Calculated properties

When selenium-site gallium (Ga_Se) in YSeO3F in P21/c (1 out of 4) is calculated with optB86b-vdW, the calculated widest gap near the Fermi level is 4.179 eV and the calculated gap between filled and empty levels is 0.018 eV.